isolated Zn adatom on clean wurtzite ZnO(101̄0)
functional: r²SCAN+rVV10
distance to the nearest O atom (at its lowest site): 2.00 Å
height above the clean surface's outermost atom (at its lowest site): 1.49 Å
Bader charge (at its lowest site): 0.32 e
magnitude of its Hirshfeld spin moment (at its lowest site): 0.00 μB

a single Au adatom on bare monoclinic HfO2(-111)
functional: r²SCAN+rVV10
distance to the nearest O atom (at its lowest site): 2.19 Å
height above the clean surface's outermost atom (at its lowest site): 1.06 Å
Bader charge (at its lowest site): -0.12 e
magnitude of its Hirshfeld spin moment (at its lowest site): 0.66 μB